{"compound": "BeAl4S7", "space_group": "C2", "system": "temperature: 300", "method": "Boltzmann equation in PET-MAD, on a structure that the potential relaxed and DFT didn't", "coherence fraction κC/κL at room temperature (MLIP, BTE) [%]": 0.71, "τ_4ph⁻¹/τ_tot⁻¹ for heat-carrying phonons at room temperature (machine-learned potential, Boltzmann equation) [%]": 5.4, "thermal-conductivity-weighted median phonon mean free path at room temperature from the BTE with a machine-learning interatomic potential [nm]": 135.4, "lattice thermal conductivity along the a axis at room temperature from the Boltzmann transport equation with a machine learning interatomic potential [W/(m K)]": 18.20, "b-axis lattice thermal conductivity at room temperature (machine-learned interatomic potential, phonon BTE) [W/(m K)]": 15.69, "c-axis lattice thermal conductivity at room temperature from the Boltzmann transport equation with a machine-learned potential [W/(m K)]": 18.43}
{"compound": "HfZr2C2", "space_group": "P-3m1", "method": "DFT (r2SCAN)", "net magnetization [Bohr magnetons per atom]": 0.00}
{"compound": "BaCuO2", "space_group": "Cmcm", "method": "r2SCAN+U", "calculated Kane energy at the minimum direct band gap [eV]": 0.00, "calculated optical absorption edge minus bandgap [eV]": 0.03, "birefringence Δn at 589 nm": 1.238, "n(589 nm)": 2.37}
{"compound": "Ac2Te3S2", "space_group": "Cmmm", "method": "DFT (r2SCAN)", "formation enthalpy [eV/atom]": -1.69}
{"compound": "HfSe2S", "space_group": "P2_1/m", "method": "r2SCAN+rVV10", "minimum directional electron effective mass [mₑ]": 0.11, "effective electron mass mn* in the direction of largest mass [mₑ]": 5.53, "DOS effective mass of electrons mde [mₑ]": 1.48, "interband spacing to the next-higher band at the electron band edge [eV]": 0.27, "smallest vertical gap to the next band up among states near the conduction band edge [eV]": 0.14, "energy separation between the CBM and the opposite-spin conduction band edge [eV]": 0.00}
{"compound": "Y2C electride", "space_group": "R-3m", "method": "r2SCAN+D4", "largest site-resolved magnetic moment [Bohr magnetons]": 0.02, "spontaneous magnetization [T]": 0.05, "unsigned degree of spin polarisation at EF [%]": 5}
{"compound": "Na2PbNiO4", "space_group": "P4_122", "system": "temperature: 300", "method": "Boltzmann equation in r2SCAN+U", "mode-averaged phonon linewidth normalized by frequency at room temperature in r2SCAN with a Hubbard U correction [%]": 2.3, "κC/(κP + κC) at room temperature (r2SCAN+U phonon BTE) [%]": 7.92}
{"compound": "Tl2VO3", "space_group": "Pnma", "method": "r2SCAN+U", "average volume per atom [Å³ per atom]": 19.0}
{"compound": "CsCuO", "space_group": "I4/mmm", "system": "temperature: 300", "method": "Boltzmann equation in the hybrid HSE06", "average κL at room temperature (HSE06, BTE) [W/(m K)]": 0.84, "lattice thermal conductivity along the least conductive direction at room temperature (BTE, HSE06) [W/(m K)]": 0.83, "ratio of κL along the most conductive direction to that along the least conductive at room temperature (Boltzmann transport, HSE06)": 1.06, "average phonon broadening relative to mode frequency at room temperature from the BTE with the HSE06 hybrid functional [%]": 4.60, "coherence fraction κC/κL at room temperature (HSE06, BTE) [%]": 18.00}
{"compound": "Be2SiO4", "space_group": "I-4", "system": "temperature: 300", "method": "DFT (r2SCAN)", "lattice thermal conductivity along [001] at room temperature obtained by solving the BTE with r2SCAN force constants [W/(m K)]": 78.06, "r2SCAN-calculated κph/CLTE at room temperature [MW/m]": 20.16}
{"compound": "Cs2TiTe3", "space_group": "Cmcm", "system": "temperature: 600, bands: hse06, doping: 21", "method": "Boltzmann transport with scattering in proportion to the density of states (r2SCAN's bands fitted to HSE06's, with spin-orbit coupling)", "Seebeck coefficient at 600 K and an electron concentration of 10²¹ cm⁻³ with a scattering rate proportional to the density of states [uV/K]": -38, "Seebeck coefficient α with DOS-proportional scattering at a p-type doping level of 10²¹ cm⁻³ and 600 K [uV/K]": 71}
{"compound": "Dy2Zn17", "space_group": "R-3m", "method": "DFT (r2SCAN)", "minimum eigenvalue of the electron-phonon resistivity tensor ρe-ph at room temperature [μΩ·cm]": 15.51}
{"compound": "double perovskite Cs2NaBiCl6", "method": "r2SCAN+rVV10", "modulus of elasticity in shear [GPa]": 13, "elastic modulus [GPa]": 33}
{"compound": "Cs5Ta2Nb3O10F10", "space_group": "I4/m", "method": "an optimally tuned hybrid with spin-orbit coupling", "calculated VBM–CBM gap [eV]": 5.04}
{"compound": "NbBe2C2", "space_group": "P-3m1", "method": "DFT (r2SCAN)", "density [g/cc]": 5.20, "energy relative to competing phases [meV atom⁻¹]": 67, "crystal binding energy relative to isolated atoms [eV/atom]": 6.21, "total DOS at the Fermi energy [per eV per atom]": 0.21}
{"compound": "Ag2Ni2Mn3FePd2(PO4)6", "space_group": "C2", "method": "r2SCAN+U", "modulus of elasticity in shear [GPa]": 44, "elastic modulus [GPa]": 118}
{"compound": "KBiTi2O6", "space_group": "Pmm2", "method": "DFT (r2SCAN)", "net magnetization [Bohr magnetons per atom]": 0.00}
{"compound": "CaNi2Si2", "space_group": "I4/mmm", "system": "spin-orbit: if heavy", "method": "DFT (r2SCAN)", "ρ(300 K) for 8 nm × 8 nm wire (r2SCAN, SOC-corrected where applicable) [μΩ·cm]": 22.0}
{"compound": "Mg6NbO8", "space_group": "Cmmm", "method": "DFT (r2SCAN)", "modulus of elasticity in shear [GPa]": 106, "elastic modulus [GPa]": 257}
{"compound": "Zn2SiAs2Se", "space_group": "I-4m2", "method": "hybrid DFT (HSE06)", "calculated minimum direct band gap [eV]": 1.19}
{"compound": "Rh2S", "space_group": "Fm-3m", "method": "DFT (r2SCAN)", "net magnetization [Bohr magnetons per atom]": 0.00}
{"compound": "LiTb2Ni6Al7Si2", "space_group": "Cmmm", "method": "DFT (r2SCAN)", "minimum eigenvalue of the electron-phonon resistivity tensor ρe-ph at room temperature [μΩ·cm]": 7.72, "ratio of the largest to the smallest principal resistivity": 2.91, "phonon contribution to the resistivity at 77 K (Ziman formula, r2SCAN meta-GGA) [μΩ·cm]": 1.60, "temperature coefficient of resistivity (TCR) due to electron-phonon scattering at room temperature, calculated with r2SCAN [% per K]": 0.387, "r2SCAN Drude scattering time τ at room temperature [fs]": 21.6, "intraband plasma energy at the r2SCAN level [eV]": 4.11}
{"compound": "Ba6Lu2Te3O18", "space_group": "R-3m", "system": "temperature: 300", "method": "Boltzmann equation in PET-MAD, on a structure that the potential relaxed and DFT didn't", "average phonon thermal conductivity at room temperature from Boltzmann transport with an ML potential [W/(m K)]": 2.52, "κph at room temperature along the most thermally conductive direction, from the BTE using a machine learning potential (MLP) [W/(m K)]": 2.68, "phonon thermal conductivity κph in the direction where it is lowest, from the Boltzmann equation with an ML potential at room temperature [W/(m K)]": 2.21, "κph anisotropy ratio (max/min, 300 K, MLFF + BTE)": 1.22, "average lattice thermal conductivity without isotope scattering at room temperature from the Boltzmann transport equation with a machine-learned interatomic potential [W/(m K)]": 2.59, "average phonon linewidth-to-frequency ratio at room temperature from the Boltzmann transport equation with a machine-learned interatomic potential [%]": 1.79}
{"compound": "Ag3Sn2Si3P6", "space_group": "I-43m", "method": "r2SCAN+rVV10", "bulk modulus B0 [GPa]": 80}